With DFT (PBEsol), we obtain for the band of the twist of CH2 bonded to C and three Ru (one mode per cell) at the reacting site before the step ZnEt* → Zn* + Et* (earlier: ZnEt2 dissociates at its bond to Et) on uncovered (0001) face of ruthenium (1.0 nm² supercell) (remark: not checked against measurements) an infrared intensity (per cell, field normal to the surface) of 0.0 km/mol.